{"formula": "(11-20) RuIr surface", "sg": "R-3m", "case": "4.0 Å slab", "xc": "LDA", "average DOS within approximately ±0.2 eV of the Fermi level [states/eV per atom]": 1.148}
{"formula": "(100) Si5C2Ge3 surface", "sg": "I-4m2", "case": "7.2 Å slab", "xc": "optB88-vdW", "average DOS within approximately ±0.2 eV of the Fermi level [states/eV per atom]": 0.187}
{"formula": "AgCuS2", "sg": "P21/c", "xc": "PBE", "average DOS within approximately ±0.2 eV of the Fermi level [states/eV per atom]": 0.393}
{"formula": "(10-10) TlIn surface", "sg": "R-3m", "case": "7.0 Å slab", "xc": "PBE", "remark": "doubtful", "average DOS within approximately ±0.2 eV of the Fermi level [states/eV per atom]": 0.485}
{"formula": "MgAl2", "sg": "P-3m1", "xc": "PBE+D3(BJ)", "average DOS within approximately ±0.2 eV of the Fermi level [states/eV per atom]": 0.357, "avg. Fermi velocity vF [10⁵ m/s]": 11.65}
{"formula": "(100) TaNbAsP surface", "sg": "Imm2", "case": "10.1 Å slab", "xc": "RPBE", "average DOS within approximately ±0.2 eV of the Fermi level [states/eV per atom]": 0.559}
{"formula": "Fe2AlB2", "sg": "Cmmm", "case": "(100) surface, 8.7 Å film", "xc": "PBEsol", "average DOS within approximately ±0.2 eV of the Fermi level [states/eV per atom]": 0.671, "spin polarization near the Fermi level [%]": -10.92, "highest spin moment of any atom [μB]": 1.140}
{"formula": "delta-WN", "sg": "P-6m2", "case": "(11-20) surface, 5.7 Å film", "xc": "WC", "remark": "doubtful", "average DOS within approximately ±0.2 eV of the Fermi level [states/eV per atom]": 0.352}